Simulation summary

PBEsol predicts that neutral antisite Ag on the Cd sublattice in Ag$_3$Cd [P6$_3$/mmc] (simulation box of 24 atoms) (remark: doubtful) has a near-Fermi-level density of states (DOS, window half-width ≈ 0.4 eV) of 0.320 states/eV per atom. PBEsol+D3 predicts that ordered GaSe$_{0.25}$S$_{0.75}$ [Cm] has a mean atomic volume of 22 Å3/atom. HSE06+D3(BJ) predicts that a two-dimensional (2D) nanosheet of InS [P$\bar{6}$m2] (thickness of 2 layers) has a calculated lowest direct bandgap of 2.307 eV. Measurements on bulk InS (β, orthorhombic) find a smallest direct gap of 2.58 eV. PBEsol predicts that a (0001)-oriented slab of Mg$_3$Sn (t ≈ 13 Å, outermost Mg atoms replaced with In) has a ⟨d$_{NN}$⟩ of 3.070 Å, a thickness d from the bottommost to the topmost atom of 10.83 Å and a minimum distance d$_{min}$ from a substitution site to any atom in the rest of the slab of 3.155 Å.